Computed values

Q: What does r²SCAN give for ZnTa2N4 in Fd-3m, no. 227?
A: The volume per atom is 11.9 Å³/atom.